{"formula": "SrCuAlN", "sg": "P4/nmm", "xc": "hybrid DFT (HSE06)", "density of states within about 0.4 eV of the Fermi energy [states/eV per atom]": 0.200}
{"formula": "Hf₂S₃Se", "case": "neutral Va_S (site 3 of 6) in a sheet, 36-atom simulation cell", "xc": "r2SCAN+rVV10", "work function [eV]": 4.80}